Simulation summary

PBEsol predicts that Al2O3 (space group R-3c) (corundum-type structure, in shear on (11-20) along [1-100], other stresses relaxed) (remark: past the first instability in r2SCAN) has a true shear stress (at 17.5% shear strain) of 19.4 GPa, a true shear stress (at 19.2% shear strain) of 19.3 GPa and a true shear stress (at 21% shear strain) of 18.6 GPa.
r2SCAN gives an ordered alloy formed by replacing 1 out of every 8 Al atoms with Sn in AlN (space group P6₃mc) (wurtzite phase, neutral Al₇SnN₈ cell with P3m1 symmetry, sheared on the (10-10) plane in the [-12-10] direction, all other stresses relaxed to zero) (remark: run without spin, though a magnetic state lies lower at the highest stress) a true shear stress (at 17.5% shear strain) of 15.4 GPa, a true shear stress (at 21% shear strain) of 17.1 GPa, a true shear stress (at 24.5% shear strain) of 17.9 GPa, a true shear stress (at 26.2% shear strain) of 17.9 GPa and a true shear stress (at 28% shear strain) of 16.9 GPa.
r2SCAN gives orthorhombic TiSi₂ (space group Fddd) (C54 phase, b < a < c, (011)[0-11] shear, all other stress components relaxed) a true shear stress (at 21% shear strain) of 20.4 GPa, a true shear stress (at 24.5% shear strain) of 21.0 GPa, a true shear stress (at 26.2% shear strain) of 20.6 GPa and a true shear stress (at 28% shear strain) of 19.3 GPa.
r2SCAN predicts that cubic W (space group Im-3m) (shear plane (112), shear direction [11-1], remaining stresses zero) has a true shear stress (at 21% shear strain) of 22.4 GPa, a true shear stress (at 24.5% shear strain) of 24.2 GPa and a true shear stress (at 28% shear strain) of 25.8 GPa.
PBEsol predicts that LiTaO3 (space group R3c) (LiNbO3-type structure, in shear on (0001) along [-1100], other stresses relaxed) (remark: past the first instability in r2SCAN) has a true shear stress (at 17.5% shear strain) of 12.6 GPa, a true shear stress (at 18.4% shear strain) of 12.6 GPa, a true shear stress (at 19.2% shear strain) of 12.6 GPa, a true shear stress (at 21% shear strain) of 12.9 GPa, a true shear stress (at 24.5% shear strain) of 12.6 GPa and a true shear stress (at 28% shear strain) of 10.9 GPa.
PBEsol gives GaN (space group P63mc) (wurtzite structure, in shear on (0001) along [2-1-10], other stresses relaxed) a true shear stress (at 21% shear strain) of 15.8 GPa, a true shear stress (at 24.5% shear strain) of 17.1 GPa, a true shear stress (at 28% shear strain) of 17.9 GPa, a true shear stress (at 31.5% shear strain) of 17.9 GPa, a true shear stress (at 33.2% shear strain) of 17.7 GPa and a true shear stress (at 35% shear strain) of 17.2 GPa.
r2SCAN predicts that hexagonal ZrB₂ (space group P6/mmm) (AlB₂-type, (11-22)[11-2-3] shear, other stress components relaxed) has a true shear stress (at 1.4% shear strain) of 2.62 GPa, a true shear stress (at 3.5% shear strain) of 6.53 GPa, a true shear stress (at 7% shear strain) of 12.9 GPa, a true shear stress (at 10.5% shear strain) of 18.6 GPa, a true shear stress (at 14% shear strain) of 24.3 GPa and a true shear stress (at 17.5% shear strain) of 29.8 GPa.
RPBE predicts that an ordered alloy formed by replacing 1 out of every 16 Si atoms with Se in Si (space group Fd-3m) (charge-neutral Si₁₅Se cell with F-43m symmetry, sheared on the (111) plane in the [11-2] direction, remaining stresses relaxed to zero) has a true shear stress (at 1.4% shear strain) of 0.46 GPa, a true shear stress (at 3.5% shear strain) of 1.09 GPa, a true shear stress (at 7% shear strain) of 1.92 GPa, a true shear stress (at 10.5% shear strain) of 2.64 GPa, a true shear stress (at 14% shear strain) of 3.41 GPa and a true shear stress (at 17.5% shear strain) of 4.12 GPa.
RPBE predicts that cubic CeO₂ (space group Fm-3m) (C1 fluorite lattice, fully relaxed shear along [11-2] on the (111) plane) has a true shear stress (at 1.4% shear strain) of 0.97 GPa, a true shear stress (at 3.5% shear strain) of 2.40 GPa, a true shear stress (at 7% shear strain) of 4.57 GPa, a true shear stress (at 10.5% shear strain) of 6.46 GPa, a true shear stress (at 14% shear strain) of 8.03 GPa and a true shear stress (at 17.5% shear strain) of 9.26 GPa.
RPBE predicts that hexagonal Si₃N₄ (space group P6₃/m) (β-Si₃N₄ structure, (11-20)[0001] shear, other stress components relaxed) has a true shear stress (at 1.4% shear strain) of 1.40 GPa, a true shear stress (at 3.5% shear strain) of 3.50 GPa, a true shear stress (at 7% shear strain) of 6.91 GPa, a true shear stress (at 10.5% shear strain) of 10.2 GPa, a true shear stress (at 14% shear strain) of 13.2 GPa and a true shear stress (at 17.5% shear strain) of 15.9 GPa.
r2SCAN gives cubic GaAs (space group F-43m) (shear plane (111), shear direction [-1-12], remaining stresses zero) a true shear stress (at 21% shear strain) of 9.05 GPa, a true shear stress (at 24.5% shear strain) of 10.1 GPa, a true shear stress (at 28% shear strain) of 10.6 GPa, a true shear stress (at 31.5% shear strain) of 10.4 GPa and a true shear stress (at 35% shear strain) of 9.55 GPa.
RPBE gives cubic Ta (space group Im-3m) (relaxed (112)[-1-11] shear, constant hydrostatic P = 8 GPa, stress and strain measured from the pressurized state) a true shear stress (at 1.4% shear strain) of 0.86 GPa, a true shear stress (at 3.5% shear strain) of 2.12 GPa, a true shear stress (at 7% shear strain) of 4.05 GPa, a true shear stress (at 10.5% shear strain) of 5.54 GPa and a true shear stress (at 14% shear strain) of 6.31 GPa.
RPBE gives cubic Mo (space group Im-3m) (shear plane (110), shear direction [1-10], remaining stresses zero) a true shear stress (at 1.4% shear strain) of 2.06 GPa, a true shear stress (at 3.5% shear strain) of 5.15 GPa, a true shear stress (at 7% shear strain) of 9.96 GPa, a true shear stress (at 10.5% shear strain) of 14.0 GPa, a true shear stress (at 14% shear strain) of 16.6 GPa and a true shear stress (at 15.9% shear strain) of 17.0 GPa.
PBEsol predicts that Ir (space group Fm-3m) (in shear on (111) along [11-2], other stresses relaxed) has a true shear stress (at 1.4% shear strain) of 2.98 GPa, a true shear stress (at 3.5% shear strain) of 7.25 GPa, a true shear stress (at 7% shear strain) of 13.5 GPa and a true shear stress (at 10.5% shear strain) of 18.2 GPa.
RPBE gives tetragonal WSi₂ (space group I4/mmm) (C11b-type, sheared along [1-11] on the (110) plane, remaining stresses relaxed to zero) a true shear stress (at 21% shear strain) of 25.8 GPa, a true shear stress (at 24.5% shear strain) of 26.3 GPa and a true shear stress (at 28% shear strain) of 25.5 GPa.
PBEsol predicts that NiSi (space group Pnma) (MnP-type structure, axes b < a < c, in shear on (001) along [010], other stresses relaxed) (remark: not well converged with the k-mesh, so an early peak may not be real) has a true shear stress (at 1.4% shear strain) of 1.64 GPa, a true shear stress (at 3.5% shear strain) of 4.04 GPa, a true shear stress (at 7% shear strain) of 7.36 GPa, a true shear stress (at 8.8% shear strain) of 8.30 GPa, a true shear stress (at 10.5% shear strain) of 8.70 GPa and a true shear stress (at 11.4% shear strain) of 8.63 GPa.
RPBE gives C (space group Fd-3m) (in shear on (111) along [1-10], other stresses relaxed) a true shear stress (at 1.4% shear strain) of 6.76 GPa, a true shear stress (at 3.5% shear strain) of 16.8 GPa, a true shear stress (at 7% shear strain) of 33.3 GPa, a true shear stress (at 10.5% shear strain) of 48.8 GPa, a true shear stress (at 14% shear strain) of 63.3 GPa and a true shear stress (at 17.5% shear strain) of 76.2 GPa.
r2SCAN predicts that hexagonal WC (space group P-6m2) (WC-type, (10-10)[-12-10] shear, other stress components relaxed) has a true shear stress (at 1.4% shear strain) of 3.45 GPa, a true shear stress (at 3.5% shear strain) of 8.70 GPa, a true shear stress (at 7% shear strain) of 17.0 GPa, a true shear stress (at 10.5% shear strain) of 25.1 GPa, a true shear stress (at 14% shear strain) of 32.1 GPa and a true shear stress (at 17.5% shear strain) of 37.5 GPa.
PBEsol gives hexagonal SiC (space group P6₃mc) (4H polytype, pure shear stress on the (0001) plane in the [1-100] direction) a true shear stress (at 21% shear strain) of 26.4 GPa, a true shear stress (at 24.5% shear strain) of 28.3 GPa and a true shear stress (at 28% shear strain) of 28.6 GPa.
r2SCAN gives hexagonal Ru (space group P6₃/mmc) (relaxed (0001)[1-100] shear, constant hydrostatic P = 8 GPa, stress and strain measured from the pressurized state) a true shear stress (at 1.4% shear strain) of 2.98 GPa, a true shear stress (at 3.5% shear strain) of 7.35 GPa, a true shear stress (at 7% shear strain) of 13.9 GPa, a true shear stress (at 10.5% shear strain) of 18.2 GPa, a true shear stress (at 12.2% shear strain) of 19.2 GPa and a true shear stress (at 14% shear strain) of 19.0 GPa.
r2SCAN gives trigonal SiO₂ (space group P3₁21) (α-quartz type, relaxed shear deformation along [2-1-10] on (01-11)) (remark: the indices depend on the axes' setting, which may be turned 180° about c from the usual one) a true shear stress (at 21% shear strain) of 9.79 GPa, a true shear stress (at 24.5% shear strain) of 12.0 GPa, a true shear stress (at 28% shear strain) of 13.8 GPa, a true shear stress (at 29.8% shear strain) of 14.1 GPa, a true shear stress (at 31.5% shear strain) of 13.9 GPa and a true shear stress (at 35% shear strain) of 13.6 GPa.
RPBE predicts that Al (space group Fm-3m) (in shear on (110) along [1-10], other stresses relaxed) (remark: past the first instability in r2SCAN) has a true shear stress (at 21% shear strain) of 5.00 GPa, a true shear stress (at 22.8% shear strain) of 4.94 GPa and a true shear stress (at 24.5% shear strain) of 4.40 GPa.
r2SCAN predicts that CoSi2 (space group Fm-3m) (fluorite-type structure, in shear on (001) along [100], other stresses relaxed) (remark: past the first instability in r2SCAN) has a true shear stress (at 10.5% shear strain) of 7.69 GPa, a true shear stress (at 14% shear strain) of 8.75 GPa, a true shear stress (at 15.8% shear strain) of 9.09 GPa, a true shear stress (at 17.5% shear strain) of 9.29 GPa, a true shear stress (at 21% shear strain) of 10.9 GPa and a true shear stress (at 24.5% shear strain) of 12.1 GPa.
PBEsol predicts that RuAl (space group Pm-3m) (under a constant hydrostatic pressure of 8 GPa, in shear on (110) along [001], other stresses relaxed, stress and strain counted from the hydrostatic state) has a true shear stress (at 1.4% shear strain) of 2.10 GPa, a true shear stress (at 3.5% shear strain) of 5.20 GPa, a true shear stress (at 7% shear strain) of 10.1 GPa, a true shear stress (at 10.5% shear strain) of 14.3 GPa, a true shear stress (at 14% shear strain) of 17.6 GPa and a true shear stress (at 17.5% shear strain) of 19.9 GPa.
RPBE predicts that cubic TiN (space group Fm-3m) (relaxed (110)[1-10] shear, constant hydrostatic P = 8 GPa, stress and strain measured from the pressurized state) has a true shear stress (at 1.4% shear strain) of 3.48 GPa, a true shear stress (at 3.5% shear strain) of 8.46 GPa, a true shear stress (at 7% shear strain) of 16.2 GPa and a true shear stress (at 10.5% shear strain) of 23.1 GPa.
r2SCAN gives Cu (space group Fm-3m) (in shear on (110) along [001], other stresses relaxed) a true shear stress (at 1.4% shear strain) of 1.28 GPa, a true shear stress (at 3.5% shear strain) of 3.19 GPa, a true shear stress (at 7% shear strain) of 6.28 GPa, a true shear stress (at 10.5% shear strain) of 9.12 GPa, a true shear stress (at 14% shear strain) of 11.6 GPa and a true shear stress (at 17.5% shear strain) of 13.7 GPa.
PBEsol gives cubic Ge (space group Fd-3m) (relaxed (111)[11-2] shear, constant hydrostatic P = 8 GPa, stress and strain measured from the pressurized state) a true shear stress (at 21% shear strain) of 4.13 GPa, a true shear stress (at 22.8% shear strain) of 4.06 GPa and a true shear stress (at 24.5% shear strain) of 3.93 GPa.
RPBE predicts that cubic InP (space group F-43m) (shear plane (111), shear direction [11-2], remaining stresses zero) has a true shear stress (at 1.4% shear strain) of 0.33 GPa, a true shear stress (at 3.5% shear strain) of 0.81 GPa, a true shear stress (at 7% shear strain) of 1.53 GPa, a true shear stress (at 10.5% shear strain) of 2.16 GPa, a true shear stress (at 14% shear strain) of 2.69 GPa and a true shear stress (at 17.5% shear strain) of 3.13 GPa.
RPBE gives trigonal La₂O₃ (space group P-3m1) (A-type structure, in shear on (0001) along [-12-10], other stresses relaxed) (remark: the indices depend on the axes' setting, which may be turned 180° about c from the usual one) a true shear stress (at 21% shear strain) of 3.21 GPa, a true shear stress (at 24.5% shear strain) of 3.46 GPa, a true shear stress (at 28% shear strain) of 3.70 GPa, a true shear stress (at 31.5% shear strain) of 3.93 GPa, a true shear stress (at 35% shear strain) of 4.08 GPa and a true shear stress (at 38.5% shear strain) of 4.15 GPa.
r2SCAN gives cubic Pt (space group Fm-3m) (shear plane (111), shear direction [11-2], remaining stresses zero) (remark: a lower, probably false magnetic state was set aside; so low a stress is rough, and there may be a later peak; run without spin, though a magnetic state lies lower at the highest stress; sensitive to the electronic smearing) a true shear stress (at 7% shear strain) of 0.92 GPa and a true shear stress (at 10.5% shear strain) of 0.44 GPa.
r2SCAN predicts that hexagonal TaN (space group P-6m2) (WC-type, (11-22)[11-2-3] shear, other stress components relaxed) has a true shear stress (at 21% shear strain) of 49.7 GPa, a true shear stress (at 24.5% shear strain) of 52.4 GPa and a true shear stress (at 28% shear strain) of 51.3 GPa.
PBEsol predicts that tetragonal MoSi₂ (space group I4/mmm) (C11b-type, sheared along [110] on the (001) plane, remaining stresses relaxed to zero) has a true shear stress (at 1.4% shear strain) of 2.88 GPa, a true shear stress (at 3.5% shear strain) of 7.20 GPa, a true shear stress (at 7% shear strain) of 14.1 GPa, a true shear stress (at 10.5% shear strain) of 20.4 GPa, a true shear stress (at 14% shear strain) of 25.9 GPa and a true shear stress (at 17.5% shear strain) of 30.7 GPa.